Crystal & Symmetry & System & Theory & Remark & Result \\
\hline
VW$_{2}$Ge$_{3}$Si$_{3}$ & Cm, no. 8 & -4.5% equibiaxial strain in (001), other strain components zero & DFT (PBE) & - & density of states within about 0.2 eV of the Fermi level 0.297 states/eV per atom \\
tetragonal WSi$_{2}$ & - & +1.2% axial strain in the [110] direction & LAK & - & density of states within about 0.2 eV of the Fermi level 0.065 states/eV per atom \\
rock-salt TiN & Fm-3m & -1.5% biaxial strain in the (110) plane & DFT (PBE) & - & density of states within about 0.2 eV of the Fermi level 0.414 states/eV per atom; mean Fermi velocity 7.112 10⁵ m/s; energy relative to the unstrained cell 8.483 meV/atom; mean in-plane stress, positive in tension -9.333 GPa \\
Ni$_{3}$Ga$_{2}$Sb$_{2}$ & C2/m, no. 12 & under uniaxial strain of +3% in the [100] direction, other dimensions fixed & DFT (PBE) & - & density of states within about 0.2 eV of the Fermi level 0.470 states/eV per atom; energy relative to the unstrained cell 6.416 meV/atom; uniaxial stress, positive in tension 4.054 GPa \\
L12 NbZn$_{3}$ & - & - & DFT (PBE) & - & density of states within about 0.2 eV of the Fermi level 0.359 states/eV per atom; mean Fermi velocity 5.356 10⁵ m/s; shear modulus (Hill average) 70.69 GPa; Young's modulus (Hill average) 177.3 GPa; elastic constant C11 188.7 GPa; elastic constant C12 85.68 GPa \\
Ta$_{2}$Cr$_{3}$CN$_{4}$ & P3m1, no. 156 & - & DFT (PBEsol) & - & density of states within about 0.2 eV of the Fermi level 0.533 states/eV per atom; spin polarisation near the Fermi level 15.74 %; largest spin moment on one atom 0.344 μB \\
TiAl$_{3}$N$_{4}$ & Pm, no. 6 & - & DFT (PBE) & - & density of states within about 0.2 eV of the Fermi level 0.326 states/eV per atom; spin polarisation near the Fermi level 84.66 %; largest spin moment on one atom 0.506 μB \\
BaZrPI & R3m, no. 160 & (10$\bar{1}$0) plane strained biaxially by -2.4% & revTPSS & doubtful & density of states within about 0.2 eV of the Fermi level 0.321 states/eV per atom \\
TiTaCo2 & Pmm2 & - & TPSS & - & density of states within about 0.2 eV of the Fermi level 0.968 states/eV per atom; mean Fermi velocity 2.623 10⁵ m/s \\
ZrTi$_{3}$NbN$_{5}$ & I4mm, no. 107 & +2.4% equibiaxial strain in (001), other strain components zero & LAK & - & density of states within about 0.2 eV of the Fermi level 0.422 states/eV per atom \\
NbTi$_{3}$Si$_{2}$Ge$_{2}$ & Pmmm, no. 47 & -1.5% axial strain in the [001] direction & DFT-LDA & - & density of states within about 0.2 eV of the Fermi level 0.591 states/eV per atom; energy relative to the unstrained cell 1.416 meV/atom; uniaxial stress, positive in tension -2.093 GPa \\
NiAs-type MoN & P63/mmc & - & r²SCAN+rVV10 & - & density of states within about 0.2 eV of the Fermi level 0.803 states/eV per atom; mean Fermi velocity 3.642 10⁵ m/s \\
TaWMoC$_{3}$ & R3, no. 146 & - & DFT (PBE) & - & density of states within about 0.2 eV of the Fermi level 0.441 states/eV per atom \\
alpha-Sn & - & - & DFT (PBE) & - & density of states within about 0.2 eV of the Fermi level 0.060 states/eV per atom \\
RhPt$_{2}$Ni & P3m1, no. 156 & in the unit cell of CoPt$_{2}$Ni & DFT-LDA & - & density of states within about 0.2 eV of the Fermi level 1.795 states/eV per atom; mean Fermi velocity 2.698 10⁵ m/s; spin polarisation near the Fermi level -15.59 %; largest spin moment on one atom 0.741 μB \\
L12 Ni3Ge & Pm-3m & - & DFT (PBE) & doubtful & density of states within about 0.2 eV of the Fermi level 0.483 states/eV per atom \\